Formula & Space group & Method & Wavelength of the dip in reflectivity [nm] & Reflectance at the dip [%] \\
\hline
La3Ru2 & R-3c & DFT (r2SCAN) & 610 & 53 \\